Calculated properties

Calculations on a neutral Fe interstitial (Feᵢ) in FeCuO₃ [No. 148] (vs. pure elements, 40 atoms/cell) with DFT (r2SCAN) (remark: not the ground state) yield a formation energy E_f of 0.12 eV.
Calculations on ordered Hg₀.₂Zn₀.₈S₀.₆Se₀.₄ [No. 44] with Stillinger-Weber (force field) yield a lowest q = 0 optical phonon frequency ν_opt (minus sign if imaginary) of 46.66 cm-1.
Calculations on a neutral Pt vacancy defect (VPt) (5-fold site) in Ba₂Pt₃AuGa₄ [No. 115] (vs. pure elements, 30 atoms/cell) with DFT (r2SCAN) yield a formation energy E_f of 1.96 eV.
Calculations on the (100) surface of BaSrZnP2 [Cmc21] (8.5 Å film) with DFT (r2SCAN) yield a surface energy σ of 0.84 J/m².